Simulation summary

- ZrRuAuZn (I4̄m2): TM (remark: doubtful: it includes the strain energy of another functional's geometry) formation energy per atom -0.37 eV/atom
- CsKNa₂Te₂ (P3̄m1): PET-OMAD-S+D3(BJ) (machine-learned potential) elastic constant C44 14.41 GPa, Poisson's ratio νH in the Hill approximation 0.206, aggregate compressional wave velocity VP 3.040 km s⁻¹, polycrystalline shear wave velocity 1.850 km s⁻¹, θD^el 189.3 K
- ZnAs (Pbca), at 4 GPa: DFT-r2SCAN (remark: without LO-TO splitting) ω_max(Γ) 270 cm-1
- Cd₃HgZn₂Te₆ (Cm): HISS calculated VBM–CBM gap 1.67 eV
- Pt₂CuIn (I4/mmm): r2SCAN+SOC formation energy per atom -0.41 eV/atom
- Cd₇ZnSe₈ (P3m1): PET-MAD-S 1.6 (machine-learned potential) elastic constant C44 14.54 GPa, Poisson's ratio νH in the Hill approximation 0.346, aggregate compressional wave velocity VP 3.618 km s⁻¹, polycrystalline shear wave velocity 1.757 km s⁻¹, θD^el 193.5 K
- TaV3N4 (Cmm2): optPBE-vdW (remark: doubtful: it includes the strain energy of another functional's geometry) formation energy per atom -1.26 eV/atom
- NaBa₄CuC₂O₁₀ (I4̄2m), pressure: 6 GPa: DD-RSH-CAM calculated VBM–CBM gap 5.25 eV